First-principles data

Within hybrid DFT (HSE06), Li2ThGeSe4 (space group P2/m) (on the lattice of Li2ThSnSe4) is found to have a calculated band-gap energy of 1.93 eV.
HfNb2N (space group P4/nmm) (+3% biaxial strain in the (001) plane) was studied in DFT (r2SCAN) (remark: without LO-TO splitting), where its top zone-centre optical mode equals 577 cm⁻¹.
lanthanum silicide (LaSi5) (space group No. 71) was studied in DFT (r2SCAN), where its formation energy from the elements equals -0.13 eV atom⁻¹.
Cu2PbSeTe2 (space group No. 36) was studied in DFT (PBEsol), where its near-Fermi-level density of states (DOS, window half-width ≈ 0.4 eV) equals 0.635 states/eV per atom, its Hill-averaged shear modulus GH equals 8.82 GPa, its VRH-averaged elastic modulus E equals 25.04 GPa, its Poisson's ratio νH in the Hill approximation equals 0.420, its polycrystalline longitudinal sound velocity equals 3.067 km/s and its polycrystalline transverse sound velocity equals 1.140 km/s.